Within r2SCAN+rVV10, the reaction [C2H3O2]* + Ru(tmm)(CO)3 → [C2H3O2]Ru(tmm)(CO)2* + CO (Ru(tmm)(CO)3 = tricarbonyl(trimethylenemethane)ruthenium) at a full inhibitor layer of acetic acid (bound by AcOH + NH2* → C2H3O2* + NH3; 4.3 per nm²), less one molecule per cell, on amorphous Si3N4 with 4.3 NH2 and 4.3 NH per nm² (1.16 nm² cell) (remark: an unconfirmed saddle; one patch of a glass that a learned potential made; the slab has a lower form) is found to have a net Bader charge of the reacting O atom at the TS of -1.23 e, a net Bader charge of the reacting Ru atom at the TS of 0.90 e and a net Bader charge of the reacting C atom at the TS of 1.15 e.
Within r2SCAN+rVV10, the reaction O-H* + HfCl4 → O-HfCl3* + HCl at a full inhibitor layer of methanesulfonic acid (bound by MeSO3H + OH* → CH3SO3* + H2O; 3.4 per nm²), less one molecule per cell, on amorphous SiO2 with 4.1 OH per nm² (1.45 nm² cell) (remark: one patch of a glass that a learned potential made; the slab has a lower form) is found to have a net Bader charge of the reacting O atom at the TS of -1.51 e, a net Bader charge of the reacting H atom at the TS of 0.46 e, a net Bader charge of the reacting Hf atom at the TS of 2.55 e and a net Bader charge of the reacting Cl atom at the TS of -0.46 e.
Within r2SCAN+rVV10, the reaction C3H9Si* + H2 → C3H10Si + H* at a full inhibitor layer of (dimethylamino)trimethylsilane (bound by SiMe3(NMe2) + H* → SiC3H9* + C2H7N; 3.4 per nm²) on amorphous TiO2 surface with an OH density of 4.1 nm⁻² (1.46 nm² cell) (remark: one patch of a glass that a learned potential made) is found to have a net Bader charge of the reacting O atom at the TS of -1.21 e and a net Bader charge of the reacting Si atom at the TS of 2.90 e.
Within r2SCAN+rVV10, the etch step *ZrF5 + HF(g) → *ZrF5-F + H (on 1 O) (HF splitting its H-F bond) on fluorinated monoclinic ZrO2(-111), with 18.0 F per nm² (1.33 nm² cell) (remark: the surface is metastable, as it has a lower form; charges from the smooth valence density) is found to have a net Bader charge on the O atom involved in the reaction at the transition state of -1.36 e, a net Bader charge on the Zr atom involved in the reaction at the transition state of 2.81 e, a net Bader charge on the F atom involved in the reaction at the transition state of -0.67 e and a net Bader charge on the H atom involved in the reaction at the transition state of 0.71 e.
Within r2SCAN+rVV10, the reaction Hf(NMe2)4 → HfC6H18N3* + C2H6N(H)* (in which the surface's O-H bond parts, with what it took from the surface in brackets; Hf(NMe2)4 = tetrakis(dimethylamido)hafnium) on surface-hydroxylated (-111)-oriented monoclinic HfO2 carrying 2.3 terminally bound and 2.3 bridged OH per nm² (1.31 nm² cell) is found to have a net Bader charge of the reacting O atom at the TS of -1.34 e, a net Bader charge of the reacting H atom at the TS of 0.58 e, a net Bader charge of the reacting Hf atom at the TS of 2.49 e and a net Bader charge of the reacting N atom at the TS of -1.24 e.
The reaction O-H* + HfCl4 → O-HfCl3* + HCl at a full inhibitor layer of acetic acid (bound by AcOH + OH* → C2H3O2* + H2O; 5.4 per nm²), less one molecule per cell, on amorphous Al2O3 with 7.2 OH per nm² (1.11 nm² cell) was studied in r2SCAN+rVV10 (remark: one patch of a glass that a learned potential made; the reference layer relaxed to a lower form; the slab has a lower form), where its net Bader charge of the reacting O atom at the TS equals -1.52 e, its net Bader charge of the reacting H atom at the TS equals 0.45 e, its net Bader charge of the reacting Hf atom at the TS equals 2.52 e and its net Bader charge of the reacting Cl atom at the TS equals -0.48 e.
Within r2SCAN+rVV10, the reaction MoOCl4 → MoCl4* + O* at a full inhibitor layer of butanal (bound by butanal → C4H7O* + ½ H2; 5.9 per nm²) on bare molybdenum(110) (1.54 nm² cell) (remark: an unconfirmed saddle; its electronic state is in doubt) is found to have a net Bader charge of the reacting O atom at the TS of -1.01 e.
Within r2SCAN+rVV10, the reaction [C2H3O2]* + Ru(dmbd)(CO)3 → [C2H3O2]Ru(dmbd)(CO)2* + CO (Ru(dmbd)(CO)3 = tricarbonyl(2,3-dimethylbutadiene)ruthenium) at a full inhibitor layer of acetic acid (bound by AcOH → C2H3O2* + ½ H2; 7.6 per nm²) on bare ruthenium(0001) (1.57 nm² cell) (remark: an unconfirmed saddle) is found to have a net Bader charge of the reacting O atom at the TS of -1.25 e, a net Bader charge of the reacting Ru atom at the TS of 0.90 e and a net Bader charge of the reacting C atom at the TS of 1.11 e.